{"compound": "tetragonal LaSc₄Pd₅", "space_group": "P4/mmm", "method": "r2SCAN", "R at λ = 450 nm [%]": 34, "R at λ = 550 nm [%]": 45, "R at λ = 633 nm [%]": 56, "R at λ = 650 nm [%]": 58}
{"compound": "orthorhombic TmPdAs", "space_group": "Pnma", "method": "r2SCAN", "R at λ = 450 nm [%]": 45, "R at λ = 550 nm [%]": 48, "R at λ = 633 nm [%]": 47, "R at λ = 650 nm [%]": 47}
{"compound": "tetragonal Am₂Ti₂O₅S₂", "space_group": "I4/mmm", "method": "r2SCAN", "R at λ = 450 nm [%]": 21, "R at λ = 550 nm [%]": 22, "R at λ = 633 nm [%]": 19, "R at λ = 650 nm [%]": 19}
{"compound": "orthorhombic CaNi₄Ir", "space_group": "Cmmm", "method": "r2SCAN", "R at λ = 450 nm [%]": 62, "R at λ = 550 nm [%]": 66, "R at λ = 633 nm [%]": 64, "R at λ = 650 nm [%]": 63}
{"compound": "orthorhombic Sc₂RhPtAl₄", "space_group": "Amm2", "method": "r2SCAN", "R at λ = 450 nm [%]": 47, "R at λ = 550 nm [%]": 51, "R at λ = 633 nm [%]": 55, "R at λ = 650 nm [%]": 56}
{"compound": "orthorhombic BaPdAl₄", "space_group": "Pmma", "method": "r2SCAN", "R at λ = 450 nm [%]": 59, "R at λ = 550 nm [%]": 53, "R at λ = 633 nm [%]": 53, "R at λ = 650 nm [%]": 53}
{"compound": "tetragonal CaNi₂P₄", "space_group": "I4/mmm", "method": "r2SCAN", "R at λ = 450 nm [%]": 37, "R at λ = 550 nm [%]": 41, "R at λ = 633 nm [%]": 39, "R at λ = 650 nm [%]": 38}
{"compound": "AlB2-type ThSi₂", "method": "r2SCAN", "R at λ = 450 nm [%]": 62, "R at λ = 550 nm [%]": 63, "R at λ = 633 nm [%]": 66, "R at λ = 650 nm [%]": 66}
{"compound": "LaGaSi", "space_group": "Pmma", "method": "r2SCAN", "R at λ = 450 nm [%]": 43, "R at λ = 550 nm [%]": 51, "R at λ = 633 nm [%]": 56, "R at λ = 650 nm [%]": 57}
{"compound": "cubic CoRhCuGe", "space_group": "F4̄3m", "method": "r2SCAN", "R at λ = 450 nm [%]": 46, "R at λ = 550 nm [%]": 56, "R at λ = 633 nm [%]": 55, "R at λ = 650 nm [%]": 56}
{"compound": "orthorhombic Sc₃IrGaAl₂Ge₂", "space_group": "Amm2", "method": "r2SCAN", "R at λ = 450 nm [%]": 50, "R at λ = 550 nm [%]": 50, "R at λ = 633 nm [%]": 48, "R at λ = 650 nm [%]": 47}
{"compound": "cubic LuCu₆O₈I", "space_group": "Fm3̄m", "method": "r2SCAN", "R at λ = 450 nm [%]": 29, "R at λ = 550 nm [%]": 24, "R at λ = 633 nm [%]": 30, "R at λ = 650 nm [%]": 30}
{"compound": "hexagonal Ca₂Au₂AsP", "space_group": "P6̄m2", "method": "r2SCAN", "R at λ = 450 nm [%]": 43, "R at λ = 550 nm [%]": 48, "R at λ = 633 nm [%]": 47, "R at λ = 650 nm [%]": 46}
{"compound": "TiCrGaC", "space_group": "P-6m2", "method": "r2SCAN", "R at λ = 450 nm [%]": 45, "R at λ = 550 nm [%]": 52, "R at λ = 633 nm [%]": 53, "R at λ = 650 nm [%]": 52}
{"compound": "orthorhombic HfIrPt", "space_group": "Cmcm", "method": "r2SCAN", "R at λ = 450 nm [%]": 51, "R at λ = 550 nm [%]": 48, "R at λ = 633 nm [%]": 49, "R at λ = 650 nm [%]": 50}
{"compound": "cubic VMnCo₂", "space_group": "Fm3̄m", "method": "r2SCAN", "R at λ = 450 nm [%]": 66, "R at λ = 550 nm [%]": 63, "R at λ = 633 nm [%]": 60, "R at λ = 650 nm [%]": 60}
{"compound": "cubic Ba₄Bi₃InO₁₂", "space_group": "Im3̄m", "method": "r2SCAN", "R at λ = 450 nm [%]": 15, "R at λ = 550 nm [%]": 12, "R at λ = 633 nm [%]": 6, "R at λ = 650 nm [%]": 5}
{"compound": "monoclinic SnBi", "space_group": "C2/m", "method": "r²SCAN+rVV10", "R at λ = 450 nm [%]": 85, "R at λ = 550 nm [%]": 86, "R at λ = 633 nm [%]": 86, "R at λ = 650 nm [%]": 86}
{"compound": "tetragonal CaIn₂Ga", "space_group": "P4/mmm", "method": "r2SCAN", "R at λ = 450 nm [%]": 82, "R at λ = 550 nm [%]": 83, "R at λ = 633 nm [%]": 83, "R at λ = 650 nm [%]": 83}
{"compound": "CaPtZn", "space_group": "P63/mmc", "method": "r2SCAN", "R at λ = 450 nm [%]": 50, "R at λ = 550 nm [%]": 54, "R at λ = 633 nm [%]": 49, "R at λ = 650 nm [%]": 48}
{"compound": "tetragonal TiTaNb₂", "space_group": "P4/mmm", "method": "r2SCAN", "R at λ = 450 nm [%]": 49, "R at λ = 550 nm [%]": 44, "R at λ = 633 nm [%]": 56, "R at λ = 650 nm [%]": 60}
{"compound": "tetragonal YRh₄ZnAl₂", "space_group": "P4/mmm", "method": "r2SCAN", "R at λ = 450 nm [%]": 44, "R at λ = 550 nm [%]": 53, "R at λ = 633 nm [%]": 52, "R at λ = 650 nm [%]": 51}
{"compound": "Zr3Cu4Zn2", "space_group": "P-3m1", "method": "r2SCAN", "R at λ = 450 nm [%]": 47, "R at λ = 550 nm [%]": 47, "R at λ = 633 nm [%]": 52, "R at λ = 650 nm [%]": 53}
{"compound": "rhombohedral Y₃Pd₈Cu", "space_group": "R3m", "method": "r2SCAN", "R at λ = 450 nm [%]": 56, "R at λ = 550 nm [%]": 57, "R at λ = 633 nm [%]": 55, "R at λ = 650 nm [%]": 54}